Computed values

Crystal  Symmetry  Method  Constant-volume specific heat capacity at 298 K [J g⁻¹ K⁻¹]
monoclinic Na2O7Sb4  C2/c, monoclinic  r2SCAN  0.409
monoclinic BiCuOSe2Sr  P21/m, monoclinic  r2SCAN  0.262
UO2(OH)2  Cmce  r2SCAN+rVV10  0.353
orthorhombic C4H4CdN10  Pbcn, orthorhombic  r2SCAN+rVV10  0.680